bismuth magnesium scandium sulfide (BiMg2Sc3S8) (R-3m) | DFT-r2SCAN | bulk modulus B_0: 71 GPa